First-principles data

Experiment gives Lu3Fe5O12 (Ia-3d) a saturation moment per atom of 0.254 μB (garnet). At the r²SCAN+U level, LuIG (Lu3Fe5O12) shows a total magnetic moment per atom of 0.2 Bohr magnetons per atom.
At the r2SCAN level, ThCr2Si2-type HoIr2Si2 (remark: 4f moments left out) shows a total magnetic moment per atom of 0.0 Bohr magnetons per atom.
According to r²SCAN+D4, vanadium(II) sulfide (space group Cmcm) has a total magnetic moment per atom of 0.0 Bohr magnetons per atom.
According to r²SCAN+rVV10, strontium zirconium chloride (Sr2ZrCl8) (space group P21/c) has a total magnetic moment per atom of 0.0 Bohr magnetons per atom.
At the PBE level, Ti2VMo intermetallic (space group F-43m) shows a total magnetic moment per atom of 0.0 Bohr magnetons per atom.
At the r2SCAN level, B7O9Cl3 (space group R3) shows a total magnetic moment per atom of 0.0 Bohr magnetons per atom.
At the r2SCAN level, NbCo2Be intermetallic (space group Fm-3m) shows a total magnetic moment per atom of 0.0 Bohr magnetons per atom.
At the r2SCAN level, AcAu2 intermetallic (space group P6/mmm) shows a total magnetic moment per atom of 0.0 Bohr magnetons per atom.
According to r2SCAN, rubidium potassium iridium oxide (Rb2KIrO6) (space group Fm-3m) has a total magnetic moment per atom of 0.0 Bohr magnetons per atom.
According to r²SCAN+rVV10, cadmium aluminum telluride (CdAl2Te4) (space group I-42m) has a total magnetic moment per atom of 0.0 Bohr magnetons per atom.
According to r²SCAN0, NaCaY2F9 (space group I4/mmm) has a total magnetic moment per atom of 0.0 Bohr magnetons per atom.
At the r²SCAN+rVV10 level, europium selenide (EuSe3) (space group P-421m) (remark: the magnetic order is undecided) shows a total magnetic moment per atom of 1.7 Bohr magnetons per atom.